Calculated properties

When hexagonal InGaSe2 (P6_3mc) ((0001) in-plane biaxial strain of -1.5%) is calculated with rev-vdW-DF2, the strain energy per atom is 3.694 meV per atom and the average in-plane stress (σxx + σyy)/2 (tensile > 0) is -1.407 GPa.
We ran PBE+U on cubic BFN (Fm-3m) and found that its a-axis length is 8.193 Å.
We ran DFT-PBEsol on hexagonal Pd4GeSn (P-6m2) and found that its E_f is -0.47 eV per atom.
When AlB2-type TaB2 (P6/mmm) is calculated with LAK, the calculated band gap Eg is 0.00 eV. When it is measured, the band gap is 0 eV (metallic, no gap).
We ran DFT-PBEsol on luzonite AlGa3As4 (P-43m) and found that its density is 4.888 g cm⁻³, its nearest-neighbor distance averaged over all atoms is 2.454 Å, its a-axis length is 5.667 Å and its mean bond length between the As site and its 4 nearest neighbours is 2.454 Å.
We ran SevenNet-l3i5 (machine-learned potential) on tetragonal FeCoB2 (I-4m2) and found that its single-crystal elastic constant C44 is 108.9 GPa.
When monoclinic AlGaHfMoO8 (Cm) is calculated with DFT (LDA), the calculated band gap Eg is 1.67 eV.
When 2H-tungsten diselenide (P6_3/mmc) ((0001) in-plane biaxial strain of +3%) is calculated with PBE+D3(BJ) (remark: doubtful), the orientationally averaged electronic relative permittivity εr,∞ is 13.42.
We ran DFT-r2SCAN on HfMn6Sn6 (P6/mmm) (remark: doubtful) and found that its atomic volume is 18.8 Å³ per atom.
When hexagonal LaCu2 (P6/mmm) is calculated with DFT-PBE, the DOS within ~0.2 eV of EF is 0.611 states/eV per atom and the average Fermi velocity is 5.442 10⁵ m/s.
We ran PET-OMat-S (machine-learned potential) on trigonal ScAlBN3 (P3m1) and found that its lowest optical-branch frequency at the BZ center (negative for an imaginary mode) is -39.45 cm-1.
We ran optB88-vdW on orthorhombic lanthanum indate (Imma) (remark: doubtful: it includes the strain energy of another functional's geometry) and found that its total-energy difference E − E_R-3c is -11.82 meV per atom.